First-principles data

[PBE+D3] Cu3SnO4, two-dimensional crystal (remark: doubtful: it includes the strain energy of another functional's geometry): E_mix (reference: SnO and CuO sheets of the same type) = -4.386 meV/atom